Y substituting for B in BN (space group #216) (charge state q = 0) was studied in r2SCAN, where its distance from Y to N (the 4 nearest N) equals 1.98 Å and its stretching force constant between Y and N (the 4 nearest N) equals 25.8 eV/Å².